Calculated properties

We ran RPBE//rev-vdW-DF2 on the reaction MoCl5* + AlH2* → MoCl4* + AlH2Cl* on Mo(110) (remark: this method puts whole depositions too far uphill) and found that its energy change of the surface reaction, each species adsorbed on its own is -1.42 eV.
We ran rev-vdW-DF2 on CH2N* → CH2* + N* on Si-terminated HfSi(210) (b < c < a) (remark: not checked against measurements) and found that its energy change of the surface reaction, each species adsorbed on its own is -0.48 eV.
When the surface reaction BH2N(CH3)2_ads → BHN(CH3)2_ads + H_ads on single-crystal W(110) is calculated with r²SCAN+rVV10//rev-vdW-DF2 (remark: not checked against measurements), the energy change of the surface reaction, each species adsorbed on its own is -0.11 eV.
When the reaction PH2* → PH* + H* on Co/Si-terminated CoSi(100) is calculated with optB88-vdW//rev-vdW-DF2 (remark: not checked against measurements), the energy change of the surface reaction, each species adsorbed on its own is -0.01 eV.
When the reaction H(g) + H* → H2(g) (abstraction by a radical) at a surface P atom on H-passivated InP(001) with a 2×2 reconstruction (one hydrogen bonded to each dimer, in-plane cell area 1.39 nm²) is calculated with rev-vdW-DF2//r²SCAN+rVV10 (remark: not checked against measurements), the reaction energy from separated reactants to separated products is -1.50 eV, the reaction energy to the adsorbed product state, referenced to the separated reactants, before desorption is -1.57 eV and the energy of desorption of the gaseous product is 0.08 eV.
We ran rev-vdW-DF2 on the elementary step CH2NC* → CH2* + CN* on the Ru/Si-terminated (110) surface of RuSi in the CsCl structure type (remark: not checked against measurements) and found that its energy change of the surface reaction, each species adsorbed on its own is 0.35 eV.
When NH3* + O* → NH2* + OH* on the Si-terminated (10-11) surface of hexagonal MoSi2 is calculated with rev-vdW-DF2 (remark: not checked against measurements), the energy change of the surface reaction, each species adsorbed on its own is -0.43 eV.
We ran optB88-vdW//rev-vdW-DF2 on the reaction Ti(CH3CH(CH3)O)(NH2)* → Ti(CH3CH(CH3)O)(NH)* + H* on N/Ti-terminated TiN(100) (remark: this method puts whole depositions too far uphill) and found that its energy change of the surface reaction, each species adsorbed on its own is 0.64 eV.
We ran r²SCAN+rVV10//rev-vdW-DF2 on the surface reaction CH3C(O)O_ads → CH2C(O)O_ads + H_ads on single-crystal Ru(10-15) (remark: not checked against measurements) and found that its energy change of the surface reaction, each species adsorbed on its own is 0.06 eV.
We ran RPBE//rev-vdW-DF2 on the reaction Ir(EtCp)(cod)* → Ir(EtCp)* + cod* on Si-terminated IrSi(011) (axes b < a < c) (cod: 1,5-cyclooctadiene) (remark: this method puts whole depositions too far uphill) and found that its energy change of the surface reaction, each species adsorbed on its own is -1.86 eV.
We ran HSE06-D3(BJ)//r²SCAN+rVV10 with a CCSD(T) cluster correction on the etch step (*O)SiF3 + HCl(g) + H2O(g) → *OH + H2O(g) + SiClF3(g) (HCl breaking the last Si-O back bond, with H2O as the proton's relay; once the site has reacted with 1 HF) on α-quartz SiO2(0001) with 9.7 geminal silanols per nm² (1.44 nm² cell) (remark: not checked against measurements) and found that its reaction energy from separated reactants to separated products is 0.78 eV and its E(adsorbed products) − E(separated reactants) is -0.47 eV.
We ran optB88-vdW//rev-vdW-DF2 on HF* → F* + H* on Ir(111) (remark: not checked against measurements) and found that its energy change of the surface reaction, each species adsorbed on its own is -0.11 eV.
We ran r²SCAN+rVV10 on the reaction HfCp2Cl2 → Hf(C5H5)2Cl* + Cl* (HfCp2Cl2 = dichlorobis(cyclopentadienyl)hafnium) on bare C54-TiSi2(001) slab (1.57 nm² surface unit cell) (remark: not checked against measurements; the slab has a lower form) and found that its energy of the adsorbed products relative to the separated reactants is -1.84 eV.
When NH3* + O* → NH2* + OH* on the N-terminated ε-TaN(10-11) surface is calculated with r²SCAN+rVV10//rev-vdW-DF2 (remark: not checked against measurements), the energy change of the surface reaction, each species adsorbed on its own is -0.16 eV.
We ran r²SCAN+rVV10//rev-vdW-DF2 on SiH2Br2(ads) → SiHBr2(ads) + H(ads) on Si-terminated TaSi2(10-12) (remark: not checked against measurements) and found that its energy change of the surface reaction, each species adsorbed on its own is -0.47 eV.
We ran optB88-vdW//r²SCAN+rVV10 on the reaction Ru(PhEt)(Et-chd·H)* + H2 → RuH(PhEt)* + Et-chd·H2 on Cu2O(100) with 5.6 bridging OH per nm² (a model of copper's native oxide), carrying the product of O-H* + Ru(PhEt)(Et-chd) → O-Ru(PhEt)(Et-chd·H)* (1.43 nm² surface unit cell) (remark: not checked against measurements; the gaseous product is hardly bound there; the path was followed in a higher electronic state) and found that its energy of the adsorbed products relative to the separated reactants is 0.11 eV.
We ran optB88-vdW//rev-vdW-DF2 on the reaction Al(N(CH3)2)2* → Al(N(CH3)2)* + N(CH3)2* on Al-terminated Al3Ta(110) (remark: this method puts whole depositions too far uphill) and found that its energy change of the surface reaction, each species adsorbed on its own is 0.50 eV.
When the reaction CO2* → CO* + O* on Al/Rh-terminated RhAl(110) is calculated with r²SCAN+rVV10//rev-vdW-DF2 (remark: not checked against measurements), the energy change of the surface reaction, each species adsorbed on its own is -1.37 eV.
We ran RPBE//r²SCAN+rVV10 on the reaction O-H* + (O)2HfCl2* → (O)3HfCl* + HCl (later ligand exchange; following O-H* + HfCl4 → O-HfCl3* + HCl and then O-H* + O-HfCl3* → (O)2HfCl2* + HCl; the grafted Hf is bonded to two O and two OH of the surface) on hydroxyl-covered α-Al2O3(0001) surface bearing 15.3 bridging OH groups nm⁻² (surface cell area 1.37 nm²) (remark: not checked against measurements) and found that its E_rxn to fully separated products is 0.73 eV, its ΔE_rxn (separated products, best site found) is 0.70 eV, its ΔE_r to the adsorbed product state, prior to desorption is 0.88 eV and its energy of desorption of the gaseous product is -0.16 eV.
When the reaction O-H* + HfCl4 → O-HfCl3* + HCl at a full inhibitor layer of trimethoxy(propyl)silane (bound by Si(nPr)(OMe)3 + H* → SiC5H13O2* + CH4O; 2.5 per nm²) on a-HfO2 with an OH site density of 6.7 sites/nm² (1.19 nm² surface unit cell) is calculated with r²SCAN+rVV10 (remark: not checked against measurements; one patch of a glass that a learned potential made), the reaction energy from the separated reactants to the separated products is 0.11 eV.
We ran RPBE//rev-vdW-DF2 on the reaction SiHF3* → SiHF2* + F* on Rh(111) (remark: not checked against measurements) and found that its energy change of the surface reaction, each species adsorbed on its own is 1.06 eV.
We ran r²SCAN+rVV10//rev-vdW-DF2 on the surface reaction cyclo[CH(SiH)CHCHCHCH]* → cyclo[CH(Si)CHCHCHCH]* + H* over the Si-terminated (10-12) plane of NbSi2 (remark: not checked against measurements) and found that its energy change of the surface reaction, each species adsorbed on its own is -0.42 eV.
When the reaction C6H9* + H2 → hexyne + H* at a full inhibitor layer of 3-hexyne (bound by hexyne → C6H9* + ½ H2; 2.7 per nm²) on Cu (111), bare (1.48 nm² surface unit cell) is calculated with RPBE//r²SCAN+rVV10 (remark: r2SCAN+rVV10 missed its lab check on layers' densities and losses), the energy of the adsorbed products relative to the separated reactants is -0.81 eV, the reaction energy from the separated reactants to the separated products is -1.56 eV and the energy required to desorb the gaseous product is -0.75 eV.
We ran rev-vdW-DF2 on BBB* -> B2* + B* on PtSi(011) with Si termination, in the b < a < c setting (remark: not checked against measurements) and found that its energy change of the surface reaction, each species adsorbed on its own is 1.00 eV.
We ran r²SCAN+rVV10 on the etch step (*Ge)GeF3 + HF(g) → *GeH + GeF4(g) (HF breaking the last Ge-Ge back bond; once the site has reacted with 2 HF) on Ge(111), with one H on each top Ge atom (1.25 nm² cell) (remark: not checked against measurements; may include the relief of strain in an etched pit; other bonds change too; the product probably lies well above its usual form) and found that its reaction energy from separated reactants to separated products is 1.37 eV.
When the reaction P-O + HF → P-F + H-O of one molecule with one P-O bond in B/P co-doped amorphous silica (3 B and 2 P per 14 Si, Si28B6P4O75 supercell) (minimum over the sampled bonds of this type) is calculated with rev-vdW-DF2 on r²SCAN+rVV10 geometries (remark: the same calculation in r2SCAN+rVV10 missed its lab check on reaction energies; the glass is a bond-switching model), the ΔE_r with respect to the isolated gas molecule and the empty glass host (exothermic if < 0) is -0.57 eV.
When the reaction PH2(tBu) → C4H10P* + H* (by P-H scission, with the H going to the surface's N or O, opening one of the surface's Si-N bonds; PH2(tBu) = (tert-butyl)phosphine) on amorphous Si2N2O with 1.7 NH2, 3.4 OH and 3.4 NH per nm² (1.18 nm² cell) is calculated with ωB97M-V//r²SCAN+rVV10 (remark: not checked against measurements; its edge-sharing tetrahedra may be unusually reactive; one patch of a glass that a learned potential made; the slab has a lower form), the adsorbed-product state energy with respect to the isolated reactants (with annealing of the surface) is -0.47 eV.
We ran RPBE//rev-vdW-DF2 on the surface reaction Al(CH3)2Cl2_ads → Al(CH3)2Cl_ads + Cl_ads on Al3Sc(111), Al/Sc termination (remark: this method puts whole depositions too far uphill) and found that its energy change of the surface reaction, each species adsorbed on its own is -0.26 eV.
When the etch step *Sr + *OH + HI(g) → *Sr-I + H2O(g) (HI turning OH into H2O, with its I going to Sr) on hydroxylated tetragonal SrTiO3(001), SrO-ended, with 3.3 OH that bridge two Sr and 3.3 lattice OH per nm² (surface unit cell of 1.21 nm²) is calculated with r²SCAN+rVV10 (remark: not checked against measurements; the surface is metastable, as it has a lower form), the reaction energy from the separated reactants to the separated products is -1.32 eV.
When the surface reaction AlFI3_ads → AlI3_ads + F_ads on IrAl(110), Al/Ir termination is calculated with r²SCAN+rVV10//rev-vdW-DF2 (remark: this method puts whole depositions too far uphill; a bond is so stretched that an adsorbate may be little more than its pieces), the energy change of the surface reaction, each species adsorbed on its own is 1.17 eV.
When the surface reaction Al(CH3)Cl2_ads → Al(CH3)Cl_ads + Cl_ads on CoAl(110), Al/Co termination is calculated with rev-vdW-DF2 (remark: this method puts whole depositions too far uphill), the energy change of the surface reaction, each species adsorbed on its own is -0.42 eV.
We ran optB88-vdW//rev-vdW-DF2 on the reaction CNH2* → CNH* + H* on Si-terminated Mo3Si(110) (remark: not checked against measurements) and found that its energy change of the surface reaction, each species adsorbed on its own is 0.47 eV.